Calculated properties

r2SCAN + SOC run on Ca5P3F [P63/mcm], electrons (remark: The undoped crystal's own electrons and holes change the coefficient by 10 μV/K or more up to 10¹⁸ per cm³ at 900 K, and the second set's often at heavier doping and lower temperature too. Those values hang on the gap, and on giving electrons and holes the same relaxation time. r2SCAN usually makes a gap too narrow. HSE06 gives these bands a gap of 1.33 eV) finished: S at carrier concentration 1e+18 cm⁻³ and T = 900 K = -458 uV/K, S at carrier concentration 1e+19 cm⁻³ and T = 900 K = -561 uV/K, S at carrier concentration 1e+20 cm⁻³ and T = 900 K = -367 uV/K, S at carrier concentration 1e+21 cm⁻³ and T = 900 K = -178 uV/K
r2SCAN + SOC run on CaNb2O6 [Pbcn], conduction electrons (remark: The electrons are so heavy that they may hop rather than move in bands, which the calculation assumes) finished: S at carrier concentration 1e+18 cm⁻³ and T = 900 K = -862 uV/K, S at carrier concentration 1e+19 cm⁻³ and T = 900 K = -664 uV/K, S at carrier concentration 1e+20 cm⁻³ and T = 900 K = -465 uV/K, S at carrier concentration 1e+21 cm⁻³ and T = 900 K = -265 uV/K
r2SCAN + SOC run on HoHO [F-43m], conduction electrons finished: S at carrier concentration 1e+18 cm⁻³ and T = 900 K = -775 uV/K, S at carrier concentration 1e+19 cm⁻³ and T = 900 K = -576 uV/K, S at carrier concentration 1e+20 cm⁻³ and T = 900 K = -380 uV/K, S at carrier concentration 1e+21 cm⁻³ and T = 900 K = -202 uV/K
r2SCAN + SOC run on ordered Hg0.25Zn0.75S [Pmn2_1], conduction electrons finished: S at carrier concentration 1e+18 cm⁻³ and T = 900 K = -422 uV/K, S at carrier concentration 1e+19 cm⁻³ and T = 900 K = -231 uV/K, S at carrier concentration 1e+20 cm⁻³ and T = 900 K = -85 uV/K